Fr$_2$KSbH$_2$F$_4$ (I4/mmm, No. 139) was studied in PBEsol, where its mean electron effective mass equals 0.69 electron masses.
Pb$_4$SSe$_2$Te (R3m, No. 160) (-1.5% biaxial strain in the (11-20) plane) was studied in r²SCAN, where its volume equals 29.4 Å³ per atom.